First-principles data

crystal	symmetry	theory	total magnetic moment per atom [Bohr magnetons per atom]
24R-SiC	R3m	r2SCAN meta-GGA	0.0